r²SCAN+rVV10 run on a free-standing (010) film of 7 cation layers cut from monoclinic (P21/c) Hf0.5Zr0.5O2, Hf and Zr in alternate planes, bare (remark: not checked against measurements; the k-mesh can miss a band edge) finished: depth of the bulk conduction band minimum below the mean vacuum level of the two faces = 3.90 eV